First-principles data

We ran G0W0 from r²SCAN on Sc₂GeTe (space group R3̄m) and found that its excited-electron lifetime at 2 eV from one-shot GW is 11.2 fs, its G₀W₀ IMFP for 2 eV electrons is 2.7 nm, its G₀W₀ IMFP for 5 eV electrons is 0.8 nm, its G0W0 hole lifetime at 2 eV is 6.5 fs and its inelastic mean free path (IMFP) of 2 eV holes from G₀W₀ is 2.2 nm.

When δ-WN is calculated with G0W0 from r²SCAN, the excited-electron lifetime at 2 eV from one-shot GW is 5.4 fs, the G₀W₀ IMFP for 2 eV electrons is 2.6 nm, the G₀W₀ IMFP for 5 eV electrons is 0.6 nm, the G0W0 hole lifetime at 2 eV is 6.5 fs and the inelastic mean free path (IMFP) of 2 eV holes from G₀W₀ is 2.7 nm.